Compound, System, Functional, Remark, ¹⁷O NMR quadrupolar coupling parameter C_Q [MHz]
a-InGaZnO4 obtained at a quenching rate of 3 K ps⁻¹, "O atom (bonded to 3 In and 1 Ga; 3.07 Å from the defect) at an O vacancy holding one H (charge +1; as H on metal; the missing O was bonded to 2 In and 1 Zn; nearest metals Zn at 2.1 Å, In at 2.1 Å, In at 2.1 Å, Ga at 3.0 Å and Zn at 3.5 Å)", HSE06 on r2SCAN geometries, such values missed their lab check; a learned potential made the glass, 2.05